First-principles data

the reaction Al(CH3)2* + RuCl4* → Al(CH3)2Cl* + RuCl3* on Al/Ru-terminated RuAl(110); RPBE//rev-vdW-DF2 (remark: this method puts whole depositions too far uphill); energy of reaction with all species adsorbed separately 0.45 eV
α-cristobalite SiO₂(101) with a single-silanol surface concentration of 4.9 × 10¹⁴ cm⁻², reaction Mg-O-H* + SiH3(NiPr2) → Mg-O-SiH3* + HNiPr2 (next cycle's ligand exchange; following O-H* + MgCp2 → O-Mg(C5H5)* + CpH and then O-Mg(C5H5)* + H2O → O-Mg(OH)* + CpH; the grafted Mg is bonded to two O and one OH of the surface), periodic cell with a 1.63 nm² cross section; HSE06-D3(BJ)//r²SCAN+rVV10 (remark: not checked against measurements; the by-product is still bonded; the reference surface relaxed to a lower form; the starting fragment isn't quite the equation's; the surface rearranged as it relaxed); reaction energy from isolated reactants to adsorbed products (before desorption) -0.73 eV; desorption energy E_des of the gaseous product 0.12 eV
Ge(111), with one H on each top Ge atom, etch step Cl(g) → Cl (on its neighbour Ge), with the surface's Ge-Ge parted (the first reaction of Cl• near the Ge-Ge back bond of (*Ge)GeCl3; once the site has reacted with 2 HCl), 1.25 nm² cell; RPBE//r²SCAN+rVV10 (remark: not checked against measurements; its electronic state is in doubt; without the halogen atom's spin-orbit coupling); energy change from the separated reactants to the product -2.36 eV
W(110) whose terrace holds 0.9 Cl atoms per nm², etch step *WO + *Cl → WOCl(g) (the W is an adatom, and takes Cl from the terrace), lateral cell area of 1.13 nm²; rev-vdW-DF2//r²SCAN+rVV10 (remark: not checked against measurements); reaction energy with the adsorbed products as the final state -0.55 eV
hydroxylated monoclinic-phase HfO₂(1̄11) at 2.3 terminal plus 2.3 bridging OH per nm², reaction O-TaCl4* + H2O → O-TaCl3(OH)* + HCl (co-reactant's ligand exchange; following O-H* + TaCl5 → O-TaCl4* + HCl; the grafted Ta is bonded to two O of the surface), periodic cell with a 1.31 nm² cross section; rev-vdW-DF2//r²SCAN+rVV10 (remark: not checked against measurements; the reference surface relaxed to a lower form; the surface rearranged as it relaxed); energy of reaction ΔE_r (reactants and products both separated) 0.13 eV; reaction energy from separated reactants to separated products at the most favorable site found -0.23 eV
a-Si:H supercell of composition H₁₂Si₁₀₈ (hydrogen atomic fraction 10%), reaction Si-Si + CH3OH → Si-OCH3 + H-Si of one molecule with one Si-Si bond, representative site, bond length 2.36 Å, first shell of attacked Si: 4 Si, first shell of leaving Si: 4 Si at 88°, 102°, 111° to the bond; r²SCAN on r²SCAN+rVV10 geometries (remark: the same calculation in r2SCAN+rVV10 missed its lab check on reaction energies; a learned potential made the glass; some cells of the glass have a lower form); product-state energy with the free molecule plus empty glass as the zero of energy (negative = more stable) 1.53 eV
reaction MeCpH* → (MeCp)* + H* on Hf/N-terminated HfN(100), MeCpH: 1-methylcyclopentadiene; r²SCAN+rVV10//rev-vdW-DF2 (remark: not checked against measurements); energy of reaction with all species adsorbed separately -0.66 eV
the reaction Rh(acac)* + H* → Rh* + Hacac* on Rh(100), Hacac: acetylacetone (enol), acac: acetylacetonate; RPBE//rev-vdW-DF2 (remark: this method puts whole depositions too far uphill); energy of reaction with all species adsorbed separately -0.04 eV
SiH₂Br* → SiHBr* + H* on the Sc/Si-terminated ScSi(010) surface (lattice constants c < a < b); RPBE//rev-vdW-DF2 (remark: not checked against measurements; a bond is so stretched that an adsorbate may be little more than its pieces); energy of reaction with all species adsorbed separately 0.32 eV
reaction ZrHCp2Cl* → ZrCp2Cl* + H* on Al-terminated D023-ZrAl3(110); optB88-vdW//rev-vdW-DF2 (remark: this method puts whole depositions too far uphill); energy of reaction with all species adsorbed separately 0.21 eV
reaction TiCp2* → Ti(Cp)* + (Cp)* on Si/Ti-terminated Ti5Si3(0001); r²SCAN+rVV10//rev-vdW-DF2 (remark: this method puts whole depositions too far uphill; run without spin, with rev-vdW-DF2's change with spin added; the program warned about an electronic state); energy of reaction with all species adsorbed separately -0.16 eV
the reaction IrF* → Ir* + F* on Ir(111) precovered with 3.9 N per nm², 1.03 nm² cell; r²SCAN+rVV10//rev-vdW-DF2 (remark: this method puts whole depositions too far uphill); energy of reaction with all species adsorbed separately 1.17 eV